PBEsol predicts that a neutral Se-on-S antisite in Pb4SeS3 in Pm-3m (32-atom cell) has an average outward displacement of the defect's nearest neighbors of 0.047 angstrom and a maximum atomic displacement in the host lattice of 0.048 angstrom.
PBE predicts that a neutral S monovacancy (V_S) (5-fold site) in BaS3Ti in #6 (calculated in a cell of 30 atoms) has an average outward displacement of the defect's nearest neighbors of 0.085 angstrom and a maximum atomic displacement in the host lattice of 0.373 angstrom.
PBE predicts that a neutral Al monovacancy (V_Al) (site 1 of 6) in ordered AlAs0.5Sb0.5 in #1 (calculated in a cell of 24 atoms) has an average outward displacement of the defect's nearest neighbors of -0.174 angstrom and a maximum atomic displacement in the host lattice of 0.309 angstrom.
PBE gives a neutral In vacancy in InGa2N3 in P63mc (36-atom cell) an average outward displacement of the defect's nearest neighbors of 0.065 angstrom and a maximum atomic displacement in the host lattice of 0.207 angstrom.
PBE gives a neutral F monovacancy (V_F) in F2HIn in #123 (calculated in a cell of 32 atoms) an average outward displacement of the defect's nearest neighbors of 0.050 angstrom and a maximum atomic displacement in the host lattice of 0.350 angstrom.
PBEsol gives a neutral Pb vacancy (site 2 of 2) in Pb4SnSe5 in C2/m (30-atom cell) an average outward displacement of the defect's nearest neighbors of 0.083 angstrom and a maximum atomic displacement in the host lattice of 0.144 angstrom.
PBE gives a neutral I monovacancy (V_I) in BiILaNa in #123 (calculated in a cell of 32 atoms) an average outward displacement of the defect's nearest neighbors of 0.077 angstrom and a maximum atomic displacement in the host lattice of 0.112 angstrom.
PBE gives a neutral Ru-on-Mo antisite defect (Ru_Mo) in MoRu in #187 (calculated in a cell of 36 atoms) an average outward displacement of the defect's nearest neighbors of -0.020 angstrom and a maximum atomic displacement in the host lattice of 0.022 angstrom.
PBEsol gives a neutral Nb monovacancy (V_Nb) in CNb2O in #166 (calculated in a cell of 28 atoms) an average outward displacement of the defect's nearest neighbors of 0.034 angstrom and a maximum atomic displacement in the host lattice of 0.172 angstrom.
PBEsol gives a neutral Ni monovacancy (V_Ni) in AsNiP in #29 (calculated in a cell of 24 atoms) an average outward displacement of the defect's nearest neighbors of -0.057 angstrom and a maximum atomic displacement in the host lattice of 0.153 angstrom.
r2SCAN gives a neutral O monovacancy (V_O) (site 1 of 2) in Rh2O3(II)-type In2O3 (calculated in a cell of 40 atoms) an average outward displacement of the defect's nearest neighbors of -0.027 angstrom and a maximum atomic displacement in the host lattice of 0.180 angstrom.
PBEsol predicts that a neutral Mn monovacancy (V_Mn) in MgMnO3 in #148 (calculated in a cell of 40 atoms) has an average outward displacement of the defect's nearest neighbors of 0.190 angstrom and a maximum atomic displacement in the host lattice of 0.229 angstrom.
r2SCAN predicts that a neutral Na monovacancy (V_Na) in N3NaSi2 in #8 (calculated in a cell of 36 atoms) has an average outward displacement of the defect's nearest neighbors of 0.075 angstrom and a maximum atomic displacement in the host lattice of 0.157 angstrom.
PBE gives a neutral Cd vacancy in Mg5Cd in C2/m (36-atom cell) an average outward displacement of the defect's nearest neighbors of -0.022 angstrom and a maximum atomic displacement in the host lattice of 0.052 angstrom.
PBE+D3(BJ) predicts that a neutral Se-on-S antisite in InGa3Se3S in P3m1 (32-atom cell) has an average outward displacement of the defect's nearest neighbors of 0.041 angstrom and a maximum atomic displacement in the host lattice of 0.041 angstrom.
PBE gives a neutral N monovacancy (V_N) (site 4 of 4) in N7Nb2Ti5 in #12 (calculated in a cell of 42 atoms) an average outward displacement of the defect's nearest neighbors of 0.073 angstrom and a maximum atomic displacement in the host lattice of 0.096 angstrom.
PBEsol gives a neutral Sn-on-Ge antisite defect (Sn_Ge) in ordered Sn0.125Ge0.125Si0.75 in #111 (calculated in a cell of 32 atoms) an average outward displacement of the defect's nearest neighbors of 0.139 angstrom and a maximum atomic displacement in the host lattice of 0.140 angstrom.
PBEsol gives a neutral Zn monovacancy (V_Zn) in ordered Mg0.5Zn0.5SnO3 in #146 (calculated in a cell of 40 atoms) an average outward displacement of the defect's nearest neighbors of 0.150 angstrom and a maximum atomic displacement in the host lattice of 0.162 angstrom.
PBEsol predicts that a neutral As vacancy (site 3 of 3) in Al5P2As3 in R3m (40-atom cell) has an average outward displacement of the defect's nearest neighbors of -0.250 angstrom and a maximum atomic displacement in the host lattice of 0.527 angstrom.
PBEsol predicts that a neutral C-on-Si antisite defect (C_Si) (site 2 of 2) in C3PbSi2 in #186 (calculated in a cell of 36 atoms) has an average outward displacement of the defect's nearest neighbors of -0.224 angstrom and a maximum atomic displacement in the host lattice of 0.280 angstrom.
PBEsol predicts that a neutral La-on-Y antisite defect (La_Y) in B4C4LaY in #83 (calculated in a cell of 40 atoms) has an average outward displacement of the defect's nearest neighbors of 0.039 angstrom and a maximum atomic displacement in the host lattice of 0.051 angstrom.
PBEsol gives a neutral Zr-on-Hf antisite defect (Zr_Hf) in ordered Hf0.5Zr0.5O2 in #7 (calculated in a cell of 24 atoms) an average outward displacement of the defect's nearest neighbors of 0.009 angstrom and a maximum atomic displacement in the host lattice of 0.012 angstrom.
r2SCAN gives a neutral Ba vacancy in cubic perovskite BaMoO3 in Pm-3m (40-atom cell) (remark: doubtful: the cell's symmetry or starting geometry may have kept it from a lower structure) an average outward displacement of the defect's nearest neighbors of 0.005 angstrom and a maximum atomic displacement in the host lattice of 0.062 angstrom.
PBEsol gives a neutral Ge vacancy (site 3 of 7) in Ge7Sn in P3m1 (32-atom cell) an average outward displacement of the defect's nearest neighbors of -0.530 angstrom and a maximum atomic displacement in the host lattice of 1.936 angstrom.